First-principles data

TlVF3 in P63mc; r²SCAN+U; net magnetization: 0.00 Bohr magnetons per atom
LaRhSn2 in Cmcm; DFT (PBE); net magnetization: 0.00 Bohr magnetons per atom
FeBrF2 in P42/mnm; r²SCAN+U; net magnetization: 0.00 Bohr magnetons per atom
CoFe3O6 in P-1; HSE06 hybrid DFT; net magnetization: 0.10 Bohr magnetons per atom
Ca2MnFeO5 in Pmc21; r2SCAN meta-GGA; net magnetization: 0.00 Bohr magnetons per atom
BaSrSnS4 in Ama2; DFT (PBE); net magnetization: 0.00 Bohr magnetons per atom
Cs2ScInBr6 in P-6m2; r²SCAN+rVV10; net magnetization: 0.00 Bohr magnetons per atom
copper disulphide in P-421m; DFT (PBE); net magnetization: 0.00 Bohr magnetons per atom
orthorhombic stannous selenide in Pnma; vdW-DF-cx; net magnetization: 0.00 Bohr magnetons per atom
CuBeGaSe3 in Cm; HSE06 hybrid DFT; net magnetization: 0.00 Bohr magnetons per atom
KNa2P in Fm-3m; r2SCAN meta-GGA; net magnetization: 0.00 Bohr magnetons per atom
La8Ni2Sb5 in I-4; r2SCAN meta-GGA; net magnetization: 0.00 Bohr magnetons per atom